First-principles data

At the optB88-vdW level, the (010) surface of Li2Ba2ZrS5 [C2/m] (6.0 Å film) (remark: doubtful: it includes the strain energy of another functional's geometry) shows a specific surface energy of 0.90 J m-2.